{"compound": "B diffusion along the coincidence interface of Cu(111) with Ta-terminated WC-type TaN(0001)", "system": "4:3 supercell match, relative rotation 30°, with the strain (-0.6% and -0.6%) applied to TaN", "method": "r2SCAN", "remark": "this method missed its lab check; an idealized interface; may depend on the cell's width", "barrier to interstitial diffusion of B along [-101] [eV]": 0.45, "barrier to interstitial diffusion of B along [1-21] [eV]": 0.45}